| Compound | Case | Theory | Remark | Result |
|---|---|---|---|---|
| perovskite SrTiO3 with 1 La for Sr and 1 Al for Ti in 4 formula units | lowest arrangement found, (001) film clamped to the lattice of SrRuO3, space group P1 | DFT (PBEsol) | not checked against measurements; for one orientation of the dopants | lowest zone-center optical phonon (20-atom cell, no LO-TO splitting) 30 cm-1; highest zone-center optical phonon (20-atom cell, no LO-TO splitting) 803 cm-1 |
| (001)-oriented TiO₂/SnO₂ superlattice in the rutile structure | 5 and 1 cation planes in turn, stress-free, space group Cmcm | DFT (PBEsol) | not checked against measurements; the rutile cell can't hold a distortion that may lower it | lowest zone-center optical phonon (36-atom cell, no LO-TO splitting) 43 cm-1; highest zone-center optical phonon (36-atom cell, no LO-TO splitting) 785 cm-1 |
| (111)-oriented rock-salt MgO/BeO superlattice | C2/m phase, 5/1 cation-layer periodicity, no external stress | DFT (PBEsol) | not checked against measurements | lowest zone-center optical phonon (48-atom cell, no LO-TO splitting) 112 cm-1; highest zone-center optical phonon (48-atom cell, no LO-TO splitting) 1024 cm-1 |
| (001)-stacked superlattice of perovskite-structured SrTiO₃ and SrZrO₃ | repeated bilayer of 1 and 1 cation planes, free of stress, monoclinic space group Pc | DFT (PBEsol) | not checked against measurements | lowest zone-center optical phonon (40-atom cell, no LO-TO splitting) 31 cm-1; highest zone-center optical phonon (40-atom cell, no LO-TO splitting) 805 cm-1 |
| SrTiO₃ (perovskite) | film orientation: (111), biaxial strain: 0%, space group: Cc, No. 9 | DFT (PBEsol) | not checked against measurements; its symmetry isn't settled | lowest zone-center optical phonon (20-atom cell, no LO-TO splitting) 23 cm-1; highest zone-center optical phonon (20-atom cell, no LO-TO splitting) 823 cm-1 |
| rutile TiO2 with 1 Ga for Ti and 1 Ta for Ti in 8 formula units | lowest arrangement found, stress-free, space group Cm | DFT (PBEsol) | not checked against measurements | lowest zone-center optical phonon (24-atom cell, no LO-TO splitting) 46 cm-1; highest zone-center optical phonon (24-atom cell, no LO-TO splitting) 830 cm-1 |
| PbTiO₃ (perovskite) | (001) film at 0% biaxial strain, space group Amm2 | DFT (PBEsol) | not checked against measurements | lowest zone-center optical phonon (20-atom cell, no LO-TO splitting) 31 cm-1; highest zone-center optical phonon (20-atom cell, no LO-TO splitting) 794 cm-1 |
| anatase TiO2 with 2 Lu for Ti and 1 O vacancy in 16 formula units | lowest arrangement found, stress-free, space group P1 | DFT (PBEsol) | not checked against measurements | lowest zone-center optical phonon (47-atom cell, no LO-TO splitting) 53 cm-1; highest zone-center optical phonon (47-atom cell, no LO-TO splitting) 871 cm-1 |
| Al-doped rutile TiO₂ with 2 Al replacing Ti and 1 O vacancy per 16 formula units | film orientation: (001), biaxial strain: -1%, space group: Cm, configuration: lowest in energy found | DFT (PBEsol) | not checked against measurements; the rutile cell can't hold a distortion that may lower it | lowest zone-center optical phonon (47-atom cell, no LO-TO splitting) 43 cm-1; highest zone-center optical phonon (47-atom cell, no LO-TO splitting) 892 cm-1 |
| rock-salt MgO | (111) film clamped to the lattice of VN, space group R-3m | DFT (PBEsol) | not checked against measurements | lowest zone-center optical phonon (16-atom cell, no LO-TO splitting) 290 cm-1; highest zone-center optical phonon (16-atom cell, no LO-TO splitting) 597 cm-1 |
| rutile phase of TiO₂ | (100) film clamped to the lattice of RuO2, space group Pnn2 | DFT (PBEsol) | not checked against measurements | lowest zone-center optical phonon (24-atom cell, no LO-TO splitting) 72 cm-1; highest zone-center optical phonon (24-atom cell, no LO-TO splitting) 824 cm-1 |
| (111)-stacked superlattice of perovskite-structured SrTiO₃ and CaTiO₃ | 3 and 1 cation planes in turn, stress-free, space group R3 | DFT (PBEsol) | not checked against measurements | lowest zone-center optical phonon (40-atom cell, no LO-TO splitting) 54 cm-1; highest zone-center optical phonon (40-atom cell, no LO-TO splitting) 820 cm-1 |
| rutile phase of SnO₂ | fully optimized at 0 GPa, P42/mnm space group | DFT (PBEsol) | not checked against measurements | lowest zone-center optical phonon (24-atom cell, no LO-TO splitting) 97 cm-1; highest zone-center optical phonon (24-atom cell, no LO-TO splitting) 733 cm-1 |
| 8-formula-unit perovskite SrTiO₃ cell containing 1 Al in place of Ti and 1 H on interstitial sites | stress-free P1 structure, lowest-energy arrangement identified | DFT (PBEsol) | not checked against measurements | lowest zone-center optical phonon (41-atom cell, no LO-TO splitting) 30 cm-1; highest zone-center optical phonon (41-atom cell, no LO-TO splitting) 3272 cm-1 |
| anatase polymorph of TiO₂ with 1 Ti-site vacancy and substitution of 4 O by F per 16 formula units | stress-free C2 structure, lowest-energy arrangement identified | DFT (PBEsol) | not checked against measurements | lowest zone-center optical phonon (47-atom cell, no LO-TO splitting) 70 cm-1; highest zone-center optical phonon (47-atom cell, no LO-TO splitting) 821 cm-1 |
| PbSnO₃ (perovskite) | fully optimized at 0 GPa, R3c space group | DFT (PBEsol) | not checked against measurements | lowest zone-center optical phonon (20-atom cell, no LO-TO splitting) 54 cm-1; highest zone-center optical phonon (20-atom cell, no LO-TO splitting) 707 cm-1 |
| CdZrO₃ (perovskite) | fully optimized at 0 GPa, R3c space group | DFT (PBEsol) | not checked against measurements | lowest zone-center optical phonon (20-atom cell, no LO-TO splitting) 64 cm-1; highest zone-center optical phonon (20-atom cell, no LO-TO splitting) 738 cm-1 |
| Sr₄Ti₃O₁₀ in the Ruddlesden-Popper structure with lanthanum on strontium sites and aluminum on titanium sites (1 La and 1 Al in 2 formula units) | stress-free C2 structure, lowest-energy arrangement identified | DFT (PBEsol) | not checked against measurements; its symmetry isn't settled | lowest zone-center optical phonon (34-atom cell, no LO-TO splitting) 22 cm-1; highest zone-center optical phonon (34-atom cell, no LO-TO splitting) 828 cm-1 |
| KNbO₃ (perovskite) | (001) film at +1% biaxial strain, space group Amm2 | DFT (PBEsol) | not checked against measurements | lowest zone-center optical phonon (20-atom cell, no LO-TO splitting) 65 cm-1; highest zone-center optical phonon (20-atom cell, no LO-TO splitting) 883 cm-1 |
| rutile TiO₂ with 1 Ti replaced by Ca and 2 by Ta in a supercell of 16 formula units | stress-free P1 structure, lowest-energy arrangement identified | DFT (PBEsol) | not checked against measurements; the rutile cell can't hold a distortion that may lower it | lowest zone-center optical phonon (48-atom cell, no LO-TO splitting) 55 cm-1; highest zone-center optical phonon (48-atom cell, no LO-TO splitting) 839 cm-1 |
| anatase TiO2 with 2 V for Ti and 2 N for O in 8 formula units | lowest arrangement found, stress-free, space group P21 | DFT (PBEsol) | not checked against measurements | lowest zone-center optical phonon (24-atom cell, no LO-TO splitting) 77 cm-1; highest zone-center optical phonon (24-atom cell, no LO-TO splitting) 1007 cm-1 |
| rutile TiO2 | (111) film strained 25% of the way to the lattice of SnO2, space group C2 | DFT (PBEsol) | not checked against measurements; its symmetry isn't settled | lowest zone-center optical phonon (24-atom cell, no LO-TO splitting) 11 cm-1; highest zone-center optical phonon (24-atom cell, no LO-TO splitting) 781 cm-1 |
| Zr-substituted anatase TiO₂ (1 Zr on Ti sites per 8 formula units) | fully optimized at 0 GPa, P4̄2m space group | DFT (PBEsol) | not checked against measurements | lowest zone-center optical phonon (24-atom cell, no LO-TO splitting) 57 cm-1; highest zone-center optical phonon (24-atom cell, no LO-TO splitting) 830 cm-1 |
| perovskite SrTiO3 with 2 Y for Sr and 1 Sr vacancy in 4 formula units | lowest arrangement found, stress-free, space group Pm | DFT (PBEsol) | not checked against measurements | lowest zone-center optical phonon (19-atom cell, no LO-TO splitting) 102 cm-1; highest zone-center optical phonon (19-atom cell, no LO-TO splitting) 810 cm-1 |
| anatase polymorph of TiO₂ with 1 O-site vacancy and substitution of 2 Ti by La per 24 formula units | most stable configuration found, fully relaxed cell, orthorhombic Pmm2 | DFT (PBEsol) | not checked against measurements; the anatase cell is partly reconstructed | lowest zone-center optical phonon (71-atom cell, no LO-TO splitting) 39 cm-1; highest zone-center optical phonon (71-atom cell, no LO-TO splitting) 948 cm-1 |
| (111)-stacked superlattice of perovskite-structured SrTiO₃ and SrSnO₃ | repeated bilayer of 2 and 2 cation planes, free of stress, monoclinic space group Pc | DFT (PBEsol) | not checked against measurements | lowest zone-center optical phonon (40-atom cell, no LO-TO splitting) 66 cm-1; highest zone-center optical phonon (40-atom cell, no LO-TO splitting) 772 cm-1 |
| (100)-oriented TiO₂/SiO₂ superlattice in the rutile structure | P2/m phase, 5/1 cation-layer periodicity, no external stress | DFT (PBEsol) | not checked against measurements | lowest zone-center optical phonon (36-atom cell, no LO-TO splitting) 76 cm-1; highest zone-center optical phonon (36-atom cell, no LO-TO splitting) 848 cm-1 |
| rutile TiO₂ with 1 Ti replaced by Sc and 1 by P in a supercell of 8 formula units | minimum-energy configuration among those examined, no residual stress, sp. gr. Cm | DFT (PBEsol) | not checked against measurements | lowest zone-center optical phonon (24-atom cell, no LO-TO splitting) 20 cm-1; highest zone-center optical phonon (24-atom cell, no LO-TO splitting) 895 cm-1 |
| Ruddlesden-Popper phase Sr₂TiO₄ with 4 Pb substituted for Sr in a cell of 4 formula units | space group P21/m, lowest-energy configuration sampled, fully relaxed at zero pressure | DFT (PBEsol) | not checked against measurements | lowest zone-center optical phonon (28-atom cell, no LO-TO splitting) 58 cm-1; highest zone-center optical phonon (28-atom cell, no LO-TO splitting) 791 cm-1 |
| anatase polymorph of TiO₂ with 1 O-site vacancy and substitution of 2 Ti by Er per 16 formula units | stress-free P1 structure, lowest-energy arrangement identified | DFT (PBEsol) | not checked against measurements; the anatase cell is probably only metastable | lowest zone-center optical phonon (47-atom cell, no LO-TO splitting) 53 cm-1; highest zone-center optical phonon (47-atom cell, no LO-TO splitting) 864 cm-1 |
| (110)-oriented TiO₂/SnO₂ superlattice in the rutile structure | P1̄ phase, 2/2 cation-layer periodicity, no external stress | DFT (PBEsol) | not checked against measurements | lowest zone-center optical phonon (48-atom cell, no LO-TO splitting) 60 cm-1; highest zone-center optical phonon (48-atom cell, no LO-TO splitting) 784 cm-1 |
| anatase-type TiO₂ containing 1 interstitial H and 1 Ti-site Sc for every 8 formula units | minimum-energy configuration among those examined, no residual stress, sp. gr. Cm | DFT (PBEsol) | not checked against measurements | lowest zone-center optical phonon (25-atom cell, no LO-TO splitting) 64 cm-1; highest zone-center optical phonon (25-atom cell, no LO-TO splitting) 3390 cm-1 |